Mg16Hf7TaO32 (No. 12) / DFT (r2SCAN) / ρ: 5.43 g/cm^3 / energy above the convex hull of competing phases: 103 meV/atom / atomization energy per atom: 6.23 eV atom⁻¹
CoNiSi4 (No. 166) / DFT (PBEsol) / net spin moment: 0.00 Bohr magnetons per atom
Hf3Mo2Ge3 (No. 193) / DFT (r2SCAN) / ρ: 11.37 g/cm^3 / energy above the convex hull of competing phases: 60 meV/atom / atomization energy per atom: 5.82 eV atom⁻¹ / DOS(EF): 0.42 per eV per atom
TlTbTe2 (No. 166) / hybrid DFT (HSE06) (remark: 4f levels left out) / calculated direct band gap: 1.90 eV
PbGeS2 (P21/c) / HSE06+D3 / formation energy per atom: -0.45 eV atom⁻¹
CsBa2Nb3O10 (No. 123) / DFT (r2SCAN) / K0: 95 GPa
Ga2VO4 (No. 91), neutral v_V center, V-rich limit / r2SCAN+U / E_form: 1.13 eV
LuScO2I2 (No. 12) / hybrid DFT (HSE06) / calculated direct band gap: 3.78 eV
(01-15) Mn2Pd4InSb surface (No. 166) / DFT (r2SCAN) / surface energy γ: 1.15 J/m2
LiSbTe2 (R-3m), (10-14) surface / r2SCAN+rVV10 / surface energy γ: 0.33 J/m2
HgCd2Te3 (No. 156) / r2SCAN+rVV10 / K0: 43 GPa
NiAs-type aluminium phosphide (No. 194) / DFT (r2SCAN) / net spin moment: 0.00 Bohr magnetons per atom
(100) ZrNi4Sn surface (No. 216) / DFT (r2SCAN) / workfunction: 3.81 eV
(001) double perovskite strontium nickel molybdate surface (No. 87) / DFT (r2SCAN) / surface energy γ: 1.25 J/m2
Zr2Fe12P7 (P-6) / DFT (r2SCAN) / formation energy per atom: -0.56 eV atom⁻¹
ZrFe6Ge6 (P6/mmm) / DFT (r2SCAN) / K0: 144 GPa
(20-1) Ca2AgZn3 surface (No. 8) / r2SCAN+rVV10 / surface energy γ: 0.83 J/m2
Au3F8 (No. 14) / r2SCAN+rVV10 / barrier height for layer gliding: 20.54 meV Å⁻² / sliding energy barrier (higher value if there are two interlayer gaps): 20.54 meV Å⁻²
Ba2CuO2Br2 (No. 139) / r2SCAN+rVV10 / shear modulus: 29 GPa / modulus of elasticity in tension: 73 GPa
Bi2In3GaSe9 (No. 11), ISPIN = 1 / r2SCAN+rVV10 / shear modulus: 16.2 GPa / modulus of elasticity in tension: 41 GPa
Ba2SrIn2O6 (No. 139) / DFT (r2SCAN) / calculated bandgap energy: 1.45 eV
Ni2BiTe (No. 187) / DFT (PBEsol) / cell volume per atom: 18.2 Å³/atom
GaAlAsP (No. 160) / hybrid DFT (HSE06) / formation energy per atom: -0.58 eV atom⁻¹
LuAP (lutetium orthoaluminate), (100)-oriented surface / band alignment in G0W0 (on r2SCAN's bands) (remark: about 0.6 eV less on a face of like energy) / E_vac − E_VBM at the G0W0 level: 8.68 eV / EA (G0W0, most stable surface): -0.17 eV
Zn2Ga2O5 (No. 160) / hybrid DFT (HSE06) / smallest HSE06 direct gap between the first and second conduction bands near the band edge (up to 5 eV): 1.96 eV
Tl4Nb4O13 (No. 160) / DFT (r2SCAN) / formation energy per atom: -2.20 eV atom⁻¹
(151) FeCo3Ge surface (No. 63) / DFT (r2SCAN) / surface energy γ: 2.00 J/m2
TaNbV2Ni2 (No. 38) / DFT (r2SCAN) / net spin moment: 0.00 Bohr magnetons per atom
Sc5Si2Te2 (No. 64) / DFT (r2SCAN) / net spin moment: 0.22 Bohr magnetons per atom
SnSb4Te7 (No. 164) / optB86b-vdW / cell volume per atom: 32.5 Å³/atom
ZnSiBi2 (I-42d), (110) surface / DFT (r2SCAN) / workfunction: 4.33 eV
LaIr2B2 (No. 70) / r2SCAN+rVV10 / shear modulus: 61 GPa / modulus of elasticity in tension: 166 GPa